DFT results

ZrSnPtS6 (space group Cm), sheet, 2 layers by r2SCAN+rVV10 => electron affinity χ 5.2 eV
WSSe (space group Pnma), freestanding sheet, layer count 1 by HSE06+D3(BJ) => electron affinity χ 3.6 eV
HfSiC2 (010) (space group Pmc21), thickness t = 18.6 Å by DFT (r2SCAN) => electron affinity χ 3.2 eV
KTlI2 (11-20) (space group R-3m), thickness t = 12.3 Å by DFT (LDA) => electron affinity χ 2.6 eV
In2Ga3AsSb4 (space group R3m), (11-20) surface, 8.8 Å film by DFT-PBEsol => electron affinity χ 3.9 eV
Sn2S3Se (space group C2/m), freestanding sheet, layer count 1 by HSE06+D3 => electron affinity χ 5.0 eV
Li2TlAsS4 (100) (space group I-42m), thickness t = 6.6 Å by rev-vdW-DF2 => electron affinity χ 4.1 eV
InRhO3 perovskite (100), thickness t = 10.8 Å by hybrid DFT (HSE06) => electron affinity χ 4.2 eV
In4GaP4As (100) (space group Imm2), thickness t = 4.1 Å by DFT-PBEsol => electron affinity χ 4.0 eV
LaCuO3 (010) (space group Pbcm), thickness t = 12.6 Å by r2SCAN+D3(BJ) => electron affinity χ 4.0 eV
Mg2CdZnO4 (010) (space group Cm), thickness t = 5.0 Å by DFT (LDA) => electron affinity χ 4.0 eV
SrLa2S2F4 (space group I4/mmm), (100) surface, 8.0 Å film by DFT (r2SCAN) => electron affinity χ 2.3 eV
Fr2NaAlCl6 (110) (space group Fm-3m), thickness t = 14.6 Å by r2SCAN+rVV10 => electron affinity χ 2.4 eV
Ag2In2GeO6 (110) (space group C2/m), thickness t = 9.4 Å by DFT (LDA) => electron affinity χ 4.6 eV
2H-copper(I) aluminate (10-10), thickness t = 7.4 Å by r2SCAN+D3(BJ) => electron affinity χ 3.1 eV
Mg2RuH6 (111) (space group Fm-3m), thickness t = 15.2 Å by hybrid DFT (HSE06) => electron affinity χ 1.7 eV
KLiS, film with its surfaces parallel to the (100) planes, ≈13 Å thick, K → Cs substitution at the outermost K sites by HISS+SOC => electron affinity χ 0.8 eV
Cu2InAlS4 (100) (space group I-42m), thickness t = 13.5 Å by WC => electron affinity χ 4.0 eV
Cd4HgS4Se (010) (space group Imm2), thickness t = 8.3 Å by hybrid DFT (HSE06) => electron affinity χ 4.2 eV
zinc(II) oxide (100) (space group Pnma), thickness t = 8.5 Å by r2SCAN+D3(BJ)-ATM => electron affinity χ 4.5 eV; vs lab value: ZnO (P63mc): electron affinity 4.3 eV (quoted as conduction band energy)
Cd5S3Se2 (space group Cm), (010) surface, 4.2 Å film by DFT-PBEsol => electron affinity χ 3.8 eV
SrO3 (space group Aea2), (100) surface, 11.7 Å film by DFT-PBEsol => electron affinity χ 1.8 eV
gadolinium orthoaluminate perovskite (100) (space group Pnma), thickness t = 10.6 Å by DFT-PBEsol => electron affinity χ 3.2 eV
Pb2SnSTe2 (11-20) (space group P3m1), thickness t = 11.0 Å by HISS => electron affinity χ 3.8 eV